1. NiSn in P63/mmc: BLYP lowest optical phonon at the zone centre (negative if imaginary) 119.9 cm⁻¹
2. YScAl2O6 in R-3: DFT (r2SCAN) static dielectric constant 15.2